* silver (111) on a germanium dioxide (100) (rutile structure) substrate: r2SCAN+rVV10 with HSE06 band edges electron barrier -0.26 eV
* iridium (001) on a bismuth oxide (−101) (bismite structure) substrate: r2SCAN+rVV10 with HSE06 band edges electron barrier 1.80 eV
* a-SiO2/largely crystalline HfO2 stack with a dipole layer of 75% La/25% Zr oxide: DFT-r2SCAN (remark: a learned potential made the glass) threshold shift -0.582 V, added thickness 2.854 Å, energy per cation from its crystalline oxide -0.374 eV
* yttrium disilicide (10-10) [P6/mmm] deposited on silicon carbide (110) [F-43m]: r2SCAN+rVV10 (remark: this method failed a lab check: work of separation) work of separation 2.32 J/m²